SevenNet-l3i5+D3(BJ) (machine-learned potential) predicts that a sheet of Hf3Zr2S10 in C2/m (1 layer) has an energy of cleavage of 0.38 J m-2. LDA predicts that a 2D sheet of 2H-TaS2 (3-layer-thick film) has an energy of cleavage of 0.23 J m-2.